Simulation summary

SevenNet-l3i5 (machine-learned potential) run on VTiCN (space group #109) (remark: without LO-TO splitting) finished: highest Γ-point phonon frequency = 600 1/cm
GFN1-xTB (tight binding) run on Nb (columbium) (space group #70), at 3 gigapascals (remark: without LO-TO splitting) finished: highest Γ-point phonon frequency = 167 1/cm
GGA-PBEsol run on TiRu2Ni (space group P4/mmm) (remark: without LO-TO splitting) finished: highest Γ-point phonon frequency = 262 1/cm
SevenNet-l3i5 (machine-learned potential) run on Y6Al2C (space group Fm-3m) (remark: without LO-TO splitting) finished: highest Γ-point phonon frequency = 399 1/cm